First-principles data

In2MnO6Sn (R3, #146)
functional: r2SCAN+U
pressure coefficient of the band gap dE_g/dP: -4.0 meV/GPa
calculated volume deformation potential of the band gap aV: 0.66 eV
calculated dE_g^dir/d ln V: 0.66 eV
volume scaling exponent of the magnetic moment: 0.04
bulk modulus (K): 165 GPa

AuBi2Y (P4/nmm, #129)
functional: r2SCAN+rVV10
mean atomic volume: 26 Å3/atom

LaN2Nd (R-3m, #166)
functional: r2SCAN
ΔHf: -1.6 eV/atom

V2ZnAl (P4/mmm)
functional: r2SCAN
ρλ product along the least favorable axis: 23.3 ×10⁻¹⁶ Ω m²

B2Co3Gd (P6/mmm, #191)
functional: r2SCAN
interband imaginary permittivity ε″ at 0.5 eV: 47
interband imaginary permittivity ε″ at 0.75 eV: 35
interband imaginary permittivity ε″ at 1 eV: 34
interband imaginary permittivity ε″ at 1.25 eV: 30
interband imaginary permittivity ε″ at 1.5 eV: 28
interband imaginary permittivity ε″ at 2 eV: 21

AlCoPdSc (F-43m, #216)
functional: r2SCAN+SOC
mL(Co) with spins along the c direction: 0.046 Bohr magnetons
mL(Pd) with spins along the c direction: 0.009 Bohr magnetons
m_orb(Co) for M ∥ a: 0.049 Bohr magnetons
m_orb(Pd) for M ∥ a: 0.001 Bohr magnetons

CeFe2O6Ti (P21/c, #14)
functional: r2SCAN+U
mean Bader atomic volume of cerium: 15.4 Å³
mean Bader atomic volume of iron: 10.1 Å³
mean Bader atomic volume of titanium: 6.8 Å³
mean Bader atomic volume of oxygen: 12.2 Å³

Hf5Ti5Ge6 (Amm2)
functional: r2SCAN
calculated bandgap energy: 0.0 eV

Ca3S7Sn2 (Ima2, #46)
functional: HSE06
calculated direct band gap: 3.14 eV
calculated E_gap with SO coupling: 3.14 eV
calculated lowest direct bandgap including spin-orbit interaction: 3.14 eV

Li4O6RuSi (C2, #5)
functional: r2SCAN
distance to the convex hull: 55 meV/atom
cohesive energy: 5.03 eV/atom
ρ_calc: 4.17 g/cm^3

NaBaScF6 (P-31c)
functional: r2SCAN
distance to the convex hull: 39 meV/atom
cohesive energy: 5.34 eV/atom
ρ_calc: 3.47 g/cm^3

Cu4Au3 (Immm)
functional: r2SCAN
Re(ε) at 633 nm: -9.8
imaginary part of the dielectric function at 633 nm: 8.7

Ag2In3La (C2/m, #12)
functional: r2SCAN
bare intraband plasma frequency ħω_p: 3.59 eV
smallest eigenvalue of the unscreened plasma frequency tensor: 2.61 eV
lowest volume plasmon energy Ep: 11.14 eV
localized surface plasmon resonance quality factor −ε1/ε2 at 633 nm: 0.40
absorptance averaged over the solar spectrum in the opaque limit: 35 %
T_vis of a 10 nm film: 22 %

P4PtSi4 (P1, #1)
functional: r2SCAN+SOC
r2SCAN+SOC band gap: 0.00 eV

BiMgNaSe3 (P21/m, #11)
functional: r2SCAN+rVV10
mean Bader charge on sodium atoms: 0.85 e
mean Bader charge on bismuth atoms: 1.19 e
mean Bader charge on magnesium atoms: 1.68 e
mean Bader charge on selenium atoms: -1.24 e

Na6OSe2 (P-3m1)
functional: r2SCAN
hole eff. mass (ab plane): 1.6 m₀
c-axis hole effective mass: 2.9 m₀